Computed values

r²SCAN predicts that K2 P2 Th1 (space group No. 164) has a bandgap (r2SCAN, SOC not included) of 1.46 eV.